Q: What does HSE06 give for H at the As position (H_{As}) in AsGa (relaxed off-site H configuration, +2 charge state) (remark: rough, as an atom is too loosely held to be harmonic)?
A: The stretching force constant between H and Ga (the nearest Ga among the neighbors of H and of its starting site) is 9.5 eV/Å² and the stretching force constant between H and Ga (the 2nd to 4th nearest Ga among the neighbors of H and of its starting site) is -0.4 eV/Å².